Relaxed structures from a DFT study of C on Sb's site at the Al core of the 30° Shockley partial in AlSb (F-43m)

They can include metastable forms and reference structures, such as a clean host or a free molecule. Learned potentials proposed many of the starting structures, and made any amorphous part.

The defect in the perfect supercell (Al288CSb287, charge +1), relaxed in r2SCAN:
576
Lattice="22.7057 -21.4071 0 22.7057 21.4071 0 0 0 17.4789" pbc="T T T"
Sb 22.705 -18.734 -0.001
Al 25.228 -17.836 -0.002
Sb 17.663 -15.167 0
Al 20.186 -14.273 0.001
Sb 12.617 -11.596 0.001
Sb 20.189 -11.594 0.002
Al 15.141 -10.703 0.002
Al 22.714 -10.704 0.002
Sb 15.143 -8.023 0.002
Sb 22.726 -8.027 0.003
Al 10.089 -7.135 0.001
Al 17.669 -7.131 0.003
Al 25.256 -7.143 0.001
Sb 10.089 -4.455 -0.001
Sb 17.663 -4.452 0.002
Sb 25.245 -4.465 0.001
Al 5.038 -3.565 -0.001
Al 12.612 -3.56 0.001
Al 20.19 -3.567 0.003
Sb 12.611 -0.881 0
Sb 20.186 -0.889 0.002
Sb 27.764 -0.906 0
Al 15.132 0.018 0.002
Al 22.712 -0.003 0.003
Al 30.291 -0.028 0.001
Sb 15.128 2.699 -0.002
Sb 22.707 2.675 0.001
Sb 30.283 2.655 0.002
Al 17.655 3.579 0
Al 25.233 3.56 0.002
Al 32.802 3.557 0.001
Al 40.364 3.56 -0.001
Sb 25.229 6.239 0.001
Sb 32.801 6.237 0.001
Al 20.175 7.139 0.001
Al 27.754 7.125 0.002
Al 35.323 7.131 0.001
Sb 27.75 9.805 0
Al 15.095 10.732 0.004
Al 22.693 10.701 -0.002
Al 30.272 10.699 0.001
Sb 30.27 13.379 -0.001
Al 25.211 14.268 -0.001
Sb 34.039 -8.012 2.023
Al 29.125 -7.154 2.12
Al 31.589 -3.67 2.121
Sb 13.845 6.31 2.147
Sb 18.851 13.386 2.145
Al 21.446 -17.839 2.184
Sb 21.452 -15.161 2.184
Sb 29.016 -15.156 2.184
Al 16.402 -14.274 2.186
Al 23.976 -14.268 2.184
Sb 16.404 -11.595 2.186
Sb 23.984 -11.59 2.184
Sb 31.547 -11.578 2.169
Al 11.354 -10.705 2.186
Al 18.928 -10.702 2.187
Al 26.511 -10.701 2.179
Al 34.075 -10.677 2.161
Sb 11.353 -8.025 2.186
Sb 18.934 -8.023 2.188
Sb 26.57 -8.025 2.16
Al 36.562 -7.166 2.16
Al 13.879 -7.132 2.188
Al 21.462 -7.137 2.188
Sb 6.301 -4.458 2.183
Sb 13.876 -4.453 2.186
Sb 21.455 -4.459 2.187
Sb 29.042 -4.48 2.171
Sb 36.572 -4.477 2.168
Al 8.824 -3.562 2.184
Al 16.4 -3.559 2.188
Al 23.982 -3.574 2.186
Al 39.085 -3.579 2.182
Sb 31.562 -0.968 2.16
Sb 1.253 -0.895 2.182
Sb 8.826 -0.882 2.182
Sb 16.396 -0.879 2.186
Sb 23.975 -0.896 2.187
Sb 39.102 -0.899 2.183
Al 3.776 0 2.183
Al 11.348 0.017 2.183
Al 18.923 0.005 2.188
Al 26.502 -0.014 2.186
Al 34.064 -0.024 2.178
Al 41.622 -0.005 2.184
Sb 3.783 2.678 2.183
Sb 11.347 2.697 2.18
Sb 18.918 2.683 2.185
Sb 26.496 2.666 2.187
Sb 34.063 2.658 2.183
Sb 41.629 2.674 2.184
Al 29.022 3.549 2.188
Al 6.304 3.576 2.184
Al 13.859 3.621 2.17
Al 21.444 3.568 2.187
Al 36.584 3.556 2.183
Sb 21.44 6.245 2.185
Sb 29.017 6.23 2.187
Sb 36.585 6.237 2.184
Al 23.965 7.132 2.186
Al 31.538 7.128 2.187
Al 8.829 7.158 2.182
Al 16.382 7.153 2.18
Sb 16.379 9.826 2.174
Sb 23.96 9.81 2.183
Sb 31.536 9.808 2.186
Al 18.899 10.711 2.179
Al 26.485 10.696 2.185
Sb 26.479 13.375 2.183
Al 21.39 14.266 2.167
Al 29.003 14.27 2.184
Sb 21.426 16.943 2.178
Al 23.951 17.834 2.181
Al 32.826 -7.158 4.292
Sb 22.706 -18.731 4.37
Al 25.227 -17.838 4.37
Sb 17.667 -15.162 4.37
Sb 25.232 -15.162 4.37
Al 20.19 -14.269 4.37
Al 27.754 -14.269 4.37
Sb 12.618 -11.597 4.37
Sb 20.195 -11.59 4.37
Sb 27.762 -11.594 4.369
Al 15.142 -10.702 4.372
Al 22.722 -10.702 4.37
Al 30.289 -10.709 4.36
Sb 15.146 -8.023 4.372
Sb 22.747 -8.025 4.364
Sb 30.301 -8.033 4.358
Al 10.085 -7.135 4.371
Al 17.673 -7.13 4.376
Al 25.285 -7.145 4.352
Sb 10.087 -4.455 4.369
Sb 17.665 -4.45 4.373
Sb 25.253 -4.468 4.367
Sb 32.814 -4.482 4.358
Sb 40.357 -4.461 4.366
Al 5.034 -3.57 4.368
Al 12.611 -3.559 4.37
Al 20.193 -3.567 4.374
Al 27.781 -3.59 4.362
Al 35.331 -3.584 4.359
Sb 5.039 -0.892 4.368
Sb 12.609 -0.879 4.368
Sb 20.186 -0.888 4.373
Sb 27.769 -0.911 4.366
Sb 35.327 -0.903 4.367
Sb 42.885 -0.894 4.369
Al 30.303 -0.051 4.351
Al 7.561 0.004 4.369
Al 15.129 0.025 4.366
Al 22.713 -0.005 4.375
Al 37.845 -0.007 4.369
Sb 30.289 2.637 4.363
Sb 7.564 2.681 4.369
Sb 15.121 2.708 4.357
Sb 22.707 2.674 4.373
Sb 37.848 2.673 4.37
Al 10.085 3.58 4.369
Al 17.652 3.579 4.369
Al 25.233 3.559 4.373
Al 32.804 3.552 4.369
Al 40.369 3.567 4.37
Sb 25.228 6.238 4.372
Sb 32.801 6.233 4.37
Sb 10.086 6.256 4.367
Sb 17.647 6.255 4.364
Al 20.171 7.142 4.367
Al 27.754 7.121 4.374
Al 35.324 7.129 4.37
Al 12.605 7.157 4.365
Sb 12.604 9.831 4.362
Sb 20.168 9.819 4.364
Sb 27.748 9.802 4.371
Al 15.128 10.708 4.369
Al 22.692 10.703 4.367
Al 30.271 10.699 4.371
Sb 15.118 13.383 4.362
Sb 22.672 13.381 4.355
Sb 30.266 13.379 4.37
Al 17.638 14.268 4.364
Al 25.202 14.266 4.363
Sb 25.216 16.944 4.366
Al 20.171 17.836 4.368
Al 22.701 21.406 4.369
Al 21.446 -17.838 6.556
Sb 21.449 -15.161 6.556
Sb 29.013 -15.16 6.556
Al 16.405 -14.271 6.556
Al 23.972 -14.27 6.556
Sb 16.408 -11.592 6.556
Sb 23.98 -11.593 6.557
Sb 31.538 -11.591 6.556
Al 11.353 -10.706 6.555
Al 18.933 -10.699 6.557
Al 26.506 -10.707 6.557
Al 34.058 -10.694 6.556
Sb 11.352 -8.026 6.554
Sb 18.95 -8.021 6.556
Sb 26.522 -8.03 6.557
Sb 34.048 -8.018 6.556
Al 13.877 -7.131 6.556
Al 21.485 -7.138 6.557
Al 29.049 -7.147 6.557
Al 36.572 -7.143 6.555
Sb 6.297 -4.46 6.553
Sb 13.875 -4.45 6.555
Sb 21.462 -4.46 6.557
Sb 29.032 -4.472 6.557
Sb 36.582 -4.464 6.555
Al 8.821 -3.566 6.555
Al 16.397 -3.551 6.556
Al 23.991 -3.58 6.558
Al 31.559 -3.601 6.557
Al 39.101 -3.573 6.555
Sb 1.256 -0.894 6.554
Sb 8.823 -0.888 6.554
Sb 16.39 -0.869 6.555
Sb 23.982 -0.901 6.556
Sb 31.552 -0.92 6.556
Sb 39.105 -0.894 6.555
Al 3.778 0 6.554
Al 11.345 0.01 6.555
Al 18.92 0.007 6.556
Al 26.51 -0.019 6.557
Al 34.07 -0.017 6.556
Al 41.626 -0.002 6.555
Sb 3.782 2.676 6.555
Sb 11.346 2.688 6.555
Sb 18.914 2.685 6.555
Sb 26.499 2.66 6.556
Sb 34.066 2.665 6.555
Sb 41.629 2.676 6.555
Al 29.03 3.531 6.556
Al 6.303 3.571 6.555
Al 13.867 3.586 6.556
Al 21.44 3.571 6.556
Al 36.586 3.562 6.556
Sb 21.434 6.249 6.555
Sb 29.02 6.217 6.555
Sb 36.588 6.242 6.555
Sb 13.864 6.263 6.555
Al 8.829 7.141 6.556
Al 16.389 7.143 6.555
Al 23.96 7.134 6.555
Al 31.538 7.124 6.556
Sb 16.389 9.818 6.554
Sb 23.956 9.812 6.553
Sb 31.536 9.805 6.554
Al 18.91 10.706 6.554
Al 26.481 10.698 6.554
Sb 18.902 13.382 6.554
Sb 26.465 13.377 6.553
Al 21.425 14.268 6.554
Al 28.994 14.268 6.554
Sb 21.434 16.946 6.554
Al 23.956 17.836 6.554
Sb 22.705 -18.731 8.741
Al 25.227 -17.838 8.741
Sb 17.667 -15.162 8.741
Sb 25.232 -15.162 8.741
Al 20.19 -14.269 8.742
Al 27.754 -14.269 8.743
Sb 12.618 -11.597 8.74
Sb 20.195 -11.59 8.742
Sb 27.763 -11.594 8.744
Al 15.142 -10.702 8.741
Al 22.721 -10.702 8.744
Sb 15.146 -8.023 8.738
Al 10.085 -7.135 8.739
Al 17.673 -7.13 8.737
Sb 10.087 -4.455 8.739
Sb 25.253 -4.468 8.747
Sb 40.357 -4.461 8.742
Sb 17.664 -4.45 8.738
Al 5.034 -3.57 8.74
Al 12.611 -3.559 8.741
Al 20.193 -3.567 8.74
Sb 5.039 -0.892 8.74
Sb 12.609 -0.879 8.742
Sb 20.186 -0.888 8.739
Sb 27.769 -0.911 8.746
Sb 35.327 -0.903 8.743
Sb 42.885 -0.894 8.74
Al 7.561 0.003 8.741
Al 15.129 0.025 8.746
Al 22.713 -0.004 8.739
Al 37.845 -0.006 8.742
Sb 30.289 2.637 8.748
Sb 7.564 2.681 8.741
Sb 22.707 2.674 8.738
Sb 37.847 2.673 8.741
Al 10.085 3.58 8.742
Al 17.652 3.579 8.743
Al 25.233 3.559 8.739
Al 32.804 3.552 8.743
Al 40.369 3.567 8.742
Sb 25.227 6.238 8.737
Sb 32.801 6.233 8.74
Sb 10.087 6.256 8.744
Sb 17.646 6.255 8.745
Al 20.171 7.142 8.743
Al 27.754 7.122 8.736
Al 35.324 7.129 8.741
Al 12.606 7.157 8.747
Sb 12.604 9.832 8.748
Sb 20.168 9.819 8.745
Sb 27.748 9.803 8.736
Al 15.128 10.708 8.741
Al 22.692 10.703 8.742
Al 30.271 10.699 8.739
Sb 15.118 13.383 8.748
Sb 30.266 13.379 8.737
Al 17.638 14.268 8.746
Al 25.202 14.266 8.745
Sb 25.216 16.944 8.741
Al 20.172 17.836 8.741
Al 22.701 21.406 8.74
Al 30.289 -10.709 8.753
Sb 22.748 -8.025 8.75
Sb 30.301 -8.033 8.754
Al 32.826 -7.158 8.821
Al 25.286 -7.145 8.764
Sb 32.814 -4.482 8.754
Al 27.781 -3.589 8.753
Al 35.332 -3.584 8.752
Al 30.303 -0.052 8.762
Sb 15.121 2.708 8.753
Sb 22.671 13.381 8.752
Al 21.446 -17.839 10.927
Sb 21.452 -15.161 10.927
Sb 29.016 -15.156 10.928
Al 16.402 -14.274 10.927
Al 23.976 -14.268 10.929
Sb 16.404 -11.595 10.925
Sb 23.984 -11.59 10.929
Sb 31.547 -11.577 10.943
Al 11.354 -10.705 10.924
Al 18.928 -10.701 10.926
Al 26.511 -10.7 10.934
Sb 11.353 -8.025 10.922
Sb 18.934 -8.022 10.924
Al 13.879 -7.132 10.924
Al 21.462 -7.137 10.926
Sb 6.301 -4.458 10.924
Sb 13.876 -4.453 10.924
Sb 21.455 -4.459 10.926
Sb 29.042 -4.479 10.942
Sb 36.572 -4.476 10.941
Al 8.824 -3.562 10.925
Al 16.4 -3.559 10.925
Al 23.983 -3.574 10.929
Al 39.086 -3.579 10.928
Sb 1.253 -0.895 10.926
Sb 8.826 -0.882 10.926
Sb 16.395 -0.878 10.925
Sb 23.975 -0.896 10.925
Sb 39.102 -0.899 10.927
Al 3.776 0 10.926
Al 11.348 0.017 10.928
Al 18.922 0.005 10.926
Al 26.502 -0.013 10.928
Al 34.064 -0.024 10.933
Al 41.622 -0.005 10.926
Sb 3.782 2.678 10.926
Sb 11.347 2.697 10.93
Sb 18.918 2.683 10.925
Sb 26.496 2.666 10.924
Sb 34.063 2.659 10.927
Sb 41.629 2.674 10.926
Al 29.022 3.55 10.924
Al 6.304 3.575 10.927
Al 13.859 3.621 10.941
Al 21.444 3.568 10.925
Al 36.584 3.556 10.928
Sb 21.44 6.246 10.924
Sb 29.017 6.231 10.922
Sb 36.585 6.237 10.926
Al 23.965 7.132 10.924
Al 31.538 7.128 10.924
Al 8.829 7.158 10.93
Al 16.382 7.154 10.931
Sb 16.379 9.827 10.934
Sb 23.96 9.81 10.924
Sb 31.536 9.808 10.923
Al 18.899 10.711 10.931
Al 26.485 10.696 10.923
Sb 26.479 13.376 10.924
Al 21.39 14.266 10.941
Al 29.003 14.27 10.924
Sb 21.425 16.943 10.929
Al 23.951 17.834 10.927
Al 34.076 -10.676 10.951
Sb 26.571 -8.025 10.954
Al 29.126 -7.153 10.994
Al 36.562 -7.165 10.95
Al 31.589 -3.67 10.993
Sb 31.563 -0.968 10.952
Sb 13.845 6.309 10.963
Sb 18.851 13.386 10.963
Sb 34.038 -8.011 11.088
Sb 22.705 -18.734 13.111
Al 25.228 -17.836 13.112
Sb 17.663 -15.167 13.111
Sb 25.238 -15.159 13.113
Al 20.186 -14.273 13.111
Al 27.762 -14.26 13.116
Sb 12.617 -11.596 13.109
Sb 20.189 -11.594 13.111
Sb 27.771 -11.587 13.116
Al 15.141 -10.702 13.111
Al 22.715 -10.704 13.112
Al 30.292 -10.68 13.142
Sb 15.143 -8.023 13.109
Sb 22.726 -8.027 13.11
Al 10.089 -7.135 13.109
Al 17.669 -7.131 13.11
Al 25.256 -7.143 13.113
Sb 10.089 -4.455 13.109
Sb 17.663 -4.452 13.11
Sb 25.245 -4.465 13.113
Sb 40.337 -4.473 13.116
Al 5.038 -3.565 13.11
Al 12.612 -3.561 13.11
Al 20.19 -3.567 13.111
Al 27.774 -3.586 13.124
Al 35.305 -3.597 13.14
Sb 5.043 -0.886 13.11
Sb 12.611 -0.881 13.11
Sb 20.185 -0.889 13.11
Sb 27.763 -0.906 13.112
Sb 35.321 -0.915 13.115
Sb 42.877 -0.902 13.112
Al 7.565 0.013 13.111
Al 15.132 0.018 13.111
Al 22.712 -0.003 13.111
Al 30.291 -0.027 13.113
Al 37.837 -0.019 13.115
Al 45.401 -0.005 13.112
Sb 7.571 2.693 13.112
Sb 15.128 2.699 13.112
Sb 22.707 2.675 13.109
Sb 30.283 2.656 13.109
Sb 37.845 2.662 13.113
Al 10.089 3.599 13.115
Al 17.655 3.58 13.112
Al 25.233 3.561 13.11
Al 32.802 3.557 13.11
Al 40.364 3.56 13.112
Sb 25.229 6.239 13.108
Sb 32.8 6.237 13.109
Sb 10.092 6.279 13.117
Sb 17.651 6.256 13.112
Al 20.175 7.14 13.11
Al 27.754 7.125 13.109
Al 35.323 7.131 13.11
Sb 20.17 9.816 13.111
Sb 27.75 9.805 13.108
Al 15.095 10.732 13.106
Al 22.693 10.701 13.11
Al 30.272 10.699 13.109
Sb 22.684 13.379 13.11
Sb 30.27 13.379 13.108
Al 25.211 14.268 13.109
Sb 25.221 16.946 13.109
Al 20.156 17.827 13.114
Sb 30.447 -8.017 13.183
Sb 32.846 -4.625 13.181
Al 12.582 7.253 13.156
Sb 12.549 9.952 13.214
Sb 14.985 13.396 13.214
Al 17.54 14.26 13.156
Al 33.098 -7.35 13.624
Al 21.433 -17.853 15.295
Sb 21.443 -15.173 15.295
Sb 29.061 -15.105 15.295
Al 16.402 -14.273 15.296
Al 23.967 -14.276 15.296
Sb 16.404 -11.594 15.295
Sb 23.973 -11.598 15.296
Sb 31.658 -11.456 15.295
Al 11.354 -10.705 15.295
Al 18.928 -10.701 15.296
Al 26.497 -10.706 15.296
Al 34.057 -10.07 15.296
Sb 11.353 -8.026 15.294
Sb 18.933 -8.023 15.296
Sb 26.516 -8.031 15.296
C 34.059 -8.027 15.296
Al 35.984 -7.348 15.295
Al 29.054 -7.171 15.296
Al 13.878 -7.132 15.295
Al 21.462 -7.136 15.297
Sb 36.496 -4.622 15.294
Sb 6.302 -4.458 15.293
Sb 13.876 -4.453 15.294
Sb 21.453 -4.459 15.296
Sb 29.044 -4.482 15.296
Al 39.016 -3.66 15.294
Al 8.825 -3.563 15.294
Al 16.399 -3.559 15.296
Al 23.98 -3.574 15.297
Al 31.581 -3.601 15.296
Sb 39.069 -0.959 15.294
Sb 1.263 -0.887 15.294
Sb 8.827 -0.884 15.294
Sb 16.395 -0.878 15.295
Sb 23.974 -0.896 15.296
Sb 31.549 -0.918 15.295
Al 3.786 0.016 15.294
Al 11.349 0.014 15.295
Al 18.922 0.005 15.296
Al 26.501 -0.011 15.296
Al 34.063 -0.012 15.295
Al 41.592 -0.037 15.294
Sb 41.615 2.649 15.294
Sb 3.801 2.698 15.294
Sb 11.349 2.693 15.294
Sb 18.919 2.683 15.295
Sb 26.495 2.668 15.295
Sb 34.063 2.668 15.295
Al 29.021 3.55 15.296
Al 6.324 3.614 15.295
Al 13.865 3.601 15.295
Al 21.444 3.569 15.296
Al 36.584 3.561 15.295
Sb 21.44 6.246 15.294
Sb 29.017 6.231 15.294
Sb 36.586 6.24 15.295
Sb 13.862 6.282 15.295
Al 23.965 7.132 15.294
Al 31.538 7.128 15.295
Al 16.387 7.161 15.295
Al 8.882 7.251 15.295
Sb 16.37 9.834 15.293
Sb 23.961 9.81 15.293
Sb 31.536 9.808 15.294
Al 18.895 10.704 15.294
Al 26.485 10.698 15.294
Sb 18.886 13.38 15.293
Sb 26.479 13.376 15.293
Al 21.413 14.269 15.293
Al 29.004 14.27 15.294
Sb 21.434 16.946 15.293
Al 23.957 17.841 15.293
Al 33.098 -7.35 16.968
Sb 30.447 -8.017 17.408
Sb 32.845 -4.624 17.41
Al 35.304 -3.598 17.449
Al 12.582 7.254 17.435
Sb 12.549 9.953 17.375
Sb 14.985 13.396 17.374
Al 17.54 14.26 17.432
Sb 25.238 -15.159 17.477
Al 27.762 -14.259 17.475
Sb 27.771 -11.587 17.475
Al 30.292 -10.681 17.45
Sb 40.337 -4.473 17.472
Al 27.774 -3.586 17.47
Sb 5.043 -0.886 17.477
Sb 35.321 -0.915 17.474
Sb 42.877 -0.902 17.476
Al 7.565 0.014 17.477
Al 37.837 -0.019 17.475
Al 45.401 -0.004 17.476
Sb 7.571 2.694 17.477
Sb 37.845 2.662 17.477
Al 10.089 3.599 17.474
Sb 10.092 6.28 17.473
Sb 17.651 6.256 17.477
Sb 20.17 9.816 17.476
Sb 22.684 13.379 17.475
Sb 25.221 16.946 17.477
Al 20.156 17.827 17.473
